Computed values

Crystal	Space group	Functional	Result
MoSeTe	No. 160	PBE+D3(BJ)	K0 54 GPa
Cr4CN3	No. 65	DFT-LDA	D(E) averaged from about 0.2 eV below to about 0.2 eV above EF 0.898 states/eV per atom; spin polarization near the Fermi level 25.65 %; maximum local spin moment 1.434 μ_B